DFT results

Formula, Symmetry, Functional, Result
Ti₄Nb₅In₂, "C2/m, no. 12", r²SCAN, stiffness coefficient c44 63.2 GPa; stiffness coefficient c55 55.9 GPa; stiffness coefficient c66 62.6 GPa; stiffness coefficient c15 7.7 GPa; stiffness coefficient c25 2.9 GPa; stiffness coefficient c35 -16.8 GPa
CH₄FMgNa₃O₇P₂, "P2₁/m, no. 11", r2SCAN+rVV10, stiffness coefficient c44 17.7 GPa; stiffness coefficient c55 29.2 GPa; stiffness coefficient c66 25.8 GPa; stiffness coefficient c15 1.8 GPa; stiffness coefficient c25 -2.2 GPa; stiffness coefficient c35 4.0 GPa
Hf4ZrC4, I4/m, r²SCAN, stiffness coefficient c11 402 GPa; stiffness coefficient c12 88.8 GPa; stiffness coefficient c13 93.1 GPa; stiffness coefficient c33 462 GPa; stiffness coefficient c44 143 GPa; stiffness coefficient c66 149 GPa
Ba(BF4)2, C2/m, r²SCAN, stiffness coefficient c46 5.1 GPa
RbGeTaS₅, "P1̄, no. 2", r2SCAN+rVV10, stiffness coefficient c44 21.2 GPa; stiffness coefficient c55 14.4 GPa; stiffness coefficient c66 7.5 GPa; stiffness coefficient c14 -4.8 GPa; stiffness coefficient c15 3.3 GPa; stiffness coefficient c16 -0.5 GPa
IrBi₂, "P2₁/c, no. 14", r2SCAN+rVV10, stiffness coefficient c46 -22.4 GPa
Ti8Nb2CrSb5, I422, r²SCAN, stiffness coefficient c11 239 GPa; stiffness coefficient c12 91.6 GPa; stiffness coefficient c13 63.1 GPa; stiffness coefficient c33 204 GPa; stiffness coefficient c44 46.4 GPa; stiffness coefficient c66 80.0 GPa
sinkankasite (MnAl(HPO₄)₂(OH)·6H₂O), -, r2SCAN+U+rVV10, stiffness coefficient c11 114 GPa; stiffness coefficient c12 22.7 GPa; stiffness coefficient c13 30.2 GPa; stiffness coefficient c22 56.8 GPa; stiffness coefficient c23 28.2 GPa; stiffness coefficient c33 86.4 GPa